| Formula | Functional | Remark | Result |
|---|---|---|---|
| diamond (C), doped with 10^19.6 cm⁻³ B, grown at 1700 °C with 10^0 bar of hydrogen | VASP (PBEsol) | hydrogen from H2 or its compound with the anion, whichever gives it the lower chemical potential | base-10 logarithm of the hole concentration per cm³ 18.59; thermal ionisation energy of the acceptor 0.253 eV; log₁₀ of the solubility C<sub>sol</sub> in cm⁻³ 20.32; chemical-potential supersaturation -0.651 eV |
| P-doped CuGaSe<sub>2</sub> (10^19.6 cm⁻³) grown at 950 °C with an anion share of 1 and a Cu share of 1 | VASP (PBEsol with hybrid band edges) | - | base-10 logarithm of the hole concentration per cm³ 18.26; log10 of the compensating charge density in e/cm³ 20.56; chemical-potential supersaturation -0.121 eV |
| 3C-SiC grown at T = 1400 °C with anion share 1 and doped with Ga to a concentration of 10^18.05 cm^-3 | Our DFT code (r2SCAN) | - | base-10 logarithm of the hole concentration per cm³ 17.80; thermal ionisation energy of the acceptor 0.123 eV |
| silicon (dopant: gallium, concentration: 10^18.5 atoms/cm³, growth temperature: 1200 °C) | Our DFT code (r2SCAN) | - | base-10 logarithm of the hole concentration per cm³ 18.38; thermal ionisation energy of the acceptor 0.0398 eV; log₁₀ of the solubility C<sub>sol</sub> in cm⁻³ 20.51 |
| MoS<sub>2</sub> doped to 10^18.5 cm⁻³ with tantalum, grown at 1100 °C in 10^−4 bar of hydrogen with the anion chemical potential a fraction 1 of the way from the anion-poor to the anion-rich limit, and subsequently annealed at 675 °C | Our DFT code (r2SCAN) | hydrogen from H2 or its compound with the anion, whichever gives it the lower chemical potential | base-10 logarithm of the hole concentration per cm³ 18.02; log₁₀ of the solubility C<sub>sol</sub> in cm⁻³ 20.65; chemical-potential supersaturation -1.08 eV |
| GaAs, doped with 10^19.1 cm⁻³ Be, grown at 500 °C with anion share 0.6 | VASP (PBEsol with hybrid band edges) | - | base-10 logarithm of the hole concentration per cm³ 19.10; thermal ionisation energy of the acceptor 0.0202 eV; chemical-potential supersaturation -0.113 eV |
| WS<sub>2</sub>:Ta ([Ta] = 10^20.65 cm⁻³, growth temperature 1100 °C, anion share 0.8) | HSE06 defect energies with mass action | - | base-10 logarithm of the hole concentration per cm³ 20.65; log₁₀ of the solubility C<sub>sol</sub> in cm⁻³ 20.75; chemical-potential supersaturation -0.0743 eV |
| GaSe:Cd ([Cd] = 10^16.2 cm⁻³, growth temperature 750 °C, anion share 0.9) | HSE06 defect energies in mass action | - | base-10 logarithm of the hole concentration per cm³ 15.32; chemical-potential supersaturation -0.252 eV |
| BAs doped to 10^19 cm⁻³ with silicon, grown at 1600 °C in 10^−1 bar of hydrogen with the anion chemical potential a fraction 1 of the way from the anion-poor to the anion-rich limit, and subsequently annealed at 1000 °C | VASP (PBEsol) | - | base-10 logarithm of the hole concentration per cm³ 19.01; thermal ionisation energy of the acceptor 0.0444 eV; log10 of the compensating charge density in e/cm³ 16.12; log₁₀ of the solubility C<sub>sol</sub> in cm⁻³ 20.52; chemical-potential supersaturation -0.754 eV |
| SnO, doped with 10^19.7 cm⁻³ Na, grown at 250 °C with anion share 1 | VASP (PBEsol with hybrid band edges) | - | base-10 logarithm of the hole concentration per cm³ 19.61; log10 of the compensating charge density in e/cm³ 14.19 |
| ZnTe, doped with 10^16.9 cm⁻³ P, grown at 400 °C with anion share 0.3 | VASP (PBEsol) | - | base-10 logarithm of the hole concentration per cm³ 16.87; thermal ionisation energy of the acceptor 0.0447 eV; chemical-potential supersaturation -0.599 eV |
| hexagonal 4H-SiC grown at T = 2175 °C (anion share 0.5) and doped to 10^19.5 cm⁻³ with aluminum and to 10^19.5 cm⁻³ with tin | VASP (PBEsol) | - | base-10 logarithm of the hole concentration per cm³ 18.75; log₁₀ of the solubility C<sub>sol</sub> in cm⁻³ 20.61; chemical-potential supersaturation 1.13 eV |
| GaSb:Cd ([Cd] = 10^20.05 cm⁻³, growth temperature 700 °C, anion share 0.9) | Our DFT code (r2SCAN) | - | base-10 logarithm of the hole concentration per cm³ 20.05; thermal ionisation energy of the acceptor 0.0120 eV; log₁₀ of the solubility C<sub>sol</sub> in cm⁻³ 20.32; chemical-potential supersaturation -0.155 eV |
| sample of AlAs grown at 900 °C (anion share 0.1) with 10^17.2 Be and 10^19.1 Te dopant atoms per cubic centimeter | VASP (PBEsol) | an upper limit | base-10 logarithm of the hole concentration per cm³ 0.0000 |
| AlSb doped to 10^19 cm⁻³ with carbon and heat-treated at 450 °C following growth at 600 °C in 10^−1 bar of hydrogen with the anion chemical potential a fraction 0.5 of the way from the anion-poor to the anion-rich limit | VASP (PBEsol) | - | base-10 logarithm of the hole concentration per cm³ 19.00; log10 of the compensating charge density in e/cm³ 13.58; chemical-potential supersaturation 1.02 eV |
| GaP with 20% AlP, doped with 10^17.72 cm⁻³ Be, grown at 1000 °C with anion share 0.45 and 10^−1 bar of hydrogen, annealed at 550 °C | HSE (33% exact exchange) defect energies in mass action | - | base-10 logarithm of the hole concentration per cm³ 17.64; log10 of the compensating charge density in e/cm³ 12.75 |